transition-state theory on r²SCAN+rVV10 run on clean (111) surface of copper, reaction [C4H11O3Si]H* + HfCp(NMe2)3 → [C4H11O3Si]Hf(C5H5)(NMe2)2* + HNMe2 (HfCp(NMe2)3 = (cyclopentadienyl)tris(dimethylamido)hafnium) at a full inhibitor layer of butyltrihydroxysilane (bound by Si(nBu)(OH)3 → SiC4H11O3* + ½ H2; 5.4 per nm²), less one molecule per cell,, lateral cell area 1.48 nm², under 10 Pa of gas (remark: not checked against measurements; from a constrained structure, not a true saddle; the final products' energy is unknown; the reference layer relaxed to a lower form; with estimated vibrations) finished: log₁₀ of the net reaction rate per surface site (s⁻¹) at 150 °C, side reactions ignored = -27.7, log₁₀ of the net reaction rate per surface site (s⁻¹) at 250 °C, side reactions ignored = -22.9, log₁₀ of the net reaction rate per surface site (s⁻¹) at 350 °C, side reactions ignored = -19.6
transition-state theory on rev-vdW-DF2//r²SCAN+rVV10 run on amorphous HfO2 with 6.7 OH/nm², reaction O-H* + ZrCp(NMe2)3 → O-Zr(C5H5)(NMe2)2* + HNMe2 (ZrCp(NMe2)3 = (cyclopentadienyl)tris(dimethylamido)zirconium) at a full inhibitor layer of aniline (bound by aniline + OH* → C6H6N* + H2O; 4.2 per nm²), lateral cell area 1.19 nm², under 10 Pa of gas (remark: not checked against measurements; a surface atom is drawn up, over an unknown barrier; from a constrained structure, not a true saddle; one patch of a glass that a learned potential made; with estimated vibrations) finished: Arrhenius parameter E_a for the rate constant from the adsorbed state at 250 °C = 2.07 eV, base-10 logarithm of the unimolecular rate constant from the adsorbed state in s⁻¹ at 250 °C = -10.2, log10 of the back-reaction rate constant in s⁻¹ at 250 °C = 11.5, lg of the reactive collision probability at the surface at 250 °C = -24.0
optB88-vdW//r²SCAN+rVV10 run on bare TiN(100), reaction [C5H7N2]* + Ru(tmm)(CO)3 → [C5H7N2]Ru(tmm)(CO)2* + CO (Ru(tmm)(CO)3 = tricarbonyl(trimethylenemethane)ruthenium) at a full inhibitor layer of 1,3-dimethylimidazol-2-ylidene (bound by IMe → C5H7N2* + ½ H2; 3.4 per nm²), 1.78 nm² cell (remark: not checked against measurements; from a constrained structure, not a true saddle) finished: E_TS − E(separated reactants) = 3.24 eV
transition-state theory on optB88-vdW//r²SCAN+rVV10 run on Ru(0001)-(2×2)-O (0.25 ML, hcp sites), reaction Ru(EtCp)2 → C14H17Ru* + H* (by C-H scission, on the surface's metal atoms; Ru(EtCp)2 = bis(ethylcyclopentadienyl)ruthenium) at a full inhibitor layer of butanethiol (bound by BuSH → C4H9S* + ½ H2; 5.7 per nm²), less one molecule per cell,, lateral cell area 1.76 nm², under 10 Pa of gas (remark: not checked against measurements; an unconfirmed saddle; the reference layer relaxed to a lower form; with estimated vibrations) finished: Arrhenius parameter E_a for the rate constant from the adsorbed state at 250 °C = 1.78 eV, base-10 logarithm of the unimolecular rate constant from the adsorbed state in s⁻¹ at 250 °C = -3.1, lg of the reactive collision probability at the surface at 250 °C = -14.8